First-principles data

[r2SCAN meta-GGA] ZnO (F-43m): calculated band-gap energy = 1.13 eV [lab value: band gap 3.27 eV (zinc blende)]
[r2SCAN meta-GGA] In4Bi (P-3m1), +1.6% uniaxial strain along [1-100]: unit cell dimension a = 3.498 Å, lattice constant c = 13.35 Å, density = 7.949 g/cc, avg. NN distance r_NN = 3.304 Å, minimum first-shell distance around In = 3.268 Å, distance from In to its farthest first-shell neighbor = 3.498 Å
[DFT (PBEsol)] N1 Sn1 Sr1 (P4/nmm, tetragonal): cell volume per atom = 20.6 Å3/atom
[r2SCAN meta-GGA] Al2 N1 P1 (R3m, rhombohedral), on the lattice of Ga2NP (remark: without LO-TO splitting): top zone-centre optical mode = 717 cm^-1
[DFT (PBEsol)] Ga1 In1 S2 (R3m, rhombohedral): ΔE_f = -0.48 eV atom⁻¹
[PET-OMat-S (machine-learned potential)] Cs1 Cu1 Mg1 Se2 (Cmme, orthorhombic): ΔE_f = -0.95 eV atom⁻¹
[r2SCAN meta-GGA] ScAlNb2O8 (P2): bulk elastic modulus = 204 GPa
[BLYP] Mg2RuH6 (Fm-3m): static k value = 26.2
[HISS] Mo3 O12 W1 (Cm, monoclinic), +2.4% biaxial strain in the (001) plane, other dimensions held: calculated direct gap E_g,dir = 3.403 eV
[r2SCAN meta-GGA] SrPtGe3 (I4mm), +1.2% uniaxial strain along [001]: lowest ω_opt(Γ) (< 0 if imaginary) = 92.71 cm^-1
[DFT (PBEsol)] Ca1 Ga2 Se4 (I422, tetragonal): lowest ω_opt(Γ) (< 0 if imaginary) = 60.11 cm^-1, average electronic part of the relative permittivity = 7.695, static refractive index n(0) averaged over directions = 2.774, birefringence n_∥ − n_⊥ relative to the optic axis = 0.413
[r2SCAN meta-GGA] Al1 Bi1 In1 P1 (P-4m2, tetragonal) (remark: without LO-TO splitting): top zone-centre optical mode = 361 cm^-1